Simulation summary

## diamond (carbon), Coᵢ, q = -1
r²SCAN results
on-site force constant of Co (softest direction): 22.5 eV/Å²
on-site force constant of Co (intermediate direction): 55.1 eV/Å²
on-site force constant of Co (stiffest direction): 55.1 eV/Å²

## rhombohedral IGZO (ZnInGaO₄) in R3m, no. 160, Co_In, ordered structure, neutral charge state
HSE results
remark: its small supercell probably lowers the symmetry
on-site force constant of Co (softest direction): 21.9 eV/Å²
on-site force constant of Co (intermediate direction): 22.9 eV/Å²
on-site force constant of Co (stiffest direction): 23.0 eV/Å²

## elemental silicon-I, Co_Si, q = +1
GGA-PBEsol results
remark: from a small supercell, whose images affect the defect strongly; sensitive to a small gap between the defect's levels
on-site force constant of Co (in any direction): 13.4 eV/Å²

## α-aluminium oxide, Co_Al, defect charge -1, spin magnetic moment 3 μ_B
HSE results
on-site force constant of Co (softest direction): 13.0 eV/Å²
on-site force constant of Co (intermediate direction): 19.6 eV/Å²
on-site force constant of Co (stiffest direction): 19.6 eV/Å²

## 3C-SiC in F-43m, Co on C's site, charge +1, Co relaxed off the site, like an interstitial beside a vacancy
GGA-PBEsol results
remark: from a small supercell, whose images affect the defect strongly; rough, as a distortion around the defect is nearly unstable
on-site force constant of Co (softest direction): 7.9 eV/Å²
on-site force constant of Co (intermediate direction): 21.8 eV/Å²
on-site force constant of Co (stiffest direction): 21.8 eV/Å²

## B3 aluminium arsenide, Co_Al, defect charge -1, spin magnetic moment 3 μ_B
HSE results
on-site force constant of Co (in any direction): 8.7 eV/Å²

## cubic boron nitride, Co_B, defect charge -1, spin magnetic moment 3 μ_B
HSE results
on-site force constant of Co (in any direction): 32.5 eV/Å²

## zinc-blende InP in F-43m, Co on In's site, charge -1, 3 unpaired electrons
r²SCAN results
on-site force constant of Co (in any direction): 8.5 eV/Å²